BaMnPBi [I-4m2], in the unit cell of BaMnPSb by TPSS => density of electronic states g(E) within roughly 0.2 eV on either side of the Fermi level 0.529 states/eV per atom, largest local magnetic moment (spin contribution) 3.195 μB